DFT results

- bare RuAl(110), surface Ru atom (bonded to 6 Al and 4 Ru, and to C and O of the adsorbate; 0.1 Å above the adsorbate-free surface's top heavy atom) beside intact adsorbed HCOOH, coverage 1.00 per nm²: r2SCAN ΔSCF on r2SCAN+rVV10 geometries (remark: its lab check passed, but had no case like this; at best metastable, as a reacted form is lower) binding energy offset of the ruthenium 3d5/2 photoemission peak from the substrate's own peak 0.51 eV, initial-state contribution to the Ru 3d5/2 core-level shift relative to the substrate peak 0.49 eV, relaxation contribution to the Ru 3d5/2 chemical shift with respect to the substrate peak 0.02 eV